{"compound": "single Mo adatom on 3% biaxially tensile-strained Cu(110)", "method": "r2SCAN+rVV10", "distance to the nearest Cu atom (at the easiest hop's saddle) [Å]": 2.47, "height above the clean surface's outermost atom (at the easiest hop's saddle) [Å]": 1.33, "Bader charge (at the easiest hop's saddle) [e]": 0.40, "magnitude of its Hirshfeld spin moment (at the easiest hop's saddle) [μB]": 3.72}